Calculated properties

melt-quenched amorphous La$_{2}$O$_{3}$-TiO$_{2}$-MgO-Y$_{2}$O$_{3}$ (molar ratio 40.4:27.9:25:6.6) was studied in r²SCAN with HSE06's shift (remark: a learned potential made the glass), where its calculated Tauc gap equals 4.70 eV and its refractive index at 633 nm equals 2.057.
Within DFT-r2SCAN, amorphous Ga30Ge8Se62 (remark: a learned potential made the glass) is found to have a static dielectric constant of 10.9.
melt-quenched amorphous ZnO-In$_{2}$O$_{3}$-Ga$_{2}$O$_{3}$-SiO$_{2}$ (molar ratio 79.3:11.5:3.4:5.7) was studied in r²SCAN+rVV10 (remark: a learned potential made the glass), where its density equals 5.655 g/cm³, its Young's modulus equals 92.3 GPa, its mean coordination of the cations equals 4.42, its mean bond length equals 2.003 Å and its formation energy equals -1.71 eV/atom.
Within DFT-r2SCAN, amorphous La46Hf31Al23 oxide (remark: a learned potential made the glass) is found to have a static dielectric constant of 19.1.